DFT results

Task: estimate the DFT-HSE06 result for hexagonal KLaO2 [#194].
Answer: computed band gap 5.3 eV

Q: What does MS1 give for tetragonal Zr2TiCu [#123]?
A: The computed band gap is 0.0 eV.

Q: What does DFT (LDA) give for HfReS2Te2 [P3m1]?
A: The volume is 22 Å³/atom.

Task: estimate the DFT-PBEsol result for monoclinic CoSn2I6 [#12] (remark: doubtful: it includes the strain energy of another functional's geometry).
Answer: formation energy -0.5 eV/atom

Task: estimate the DFT-r2SCAN result for tetragonal MoRu3Cu2 [#123].
Answer: volume 13 Å³/atom

Task: estimate the MS-B86bl result for tetragonal MgHg4Te5 [#119] (remark: doubtful: it includes the strain energy of another functional's geometry).
Answer: formation energy -0.4 eV/atom

Q: What does DFT-PBEsol give for orthorhombic InAlN2 [#25]?
A: The transverse speed of sound in a polycrystal is 3.729 km/s and the elastic Debye temperature is 530.5 K.

Task: estimate the DFT-r2SCAN result for TiZrBi [I4/mmm].
Answer: volume 22 Å³/atom

Q: What does DFT-PBEsol give for monoclinic AlGaV2O8 [#8]?
A: The lowest optical phonon at the zone centre (negative if imaginary) is 105.3 cm⁻¹, the mean electronic relative permittivity is 5.386 and the long-wavelength refractive index (mean over directions) is 2.321.

Q: What does DD-RSH-CAM give for In3GaO6 [R3]?
A: The computed band gap is 4.1 eV.

Task: estimate the rVV10 result for monoclinic LaIn2SbTe6 [#6].
Answer: bulk modulus 29 GPa

Q: What does HISS give for orthorhombic Rh3Zn [#47]?
A: The density of states within about 0.2 eV of the Fermi level is 0.578 states/eV per atom and the mean Fermi velocity is 4.548 10⁵ m/s.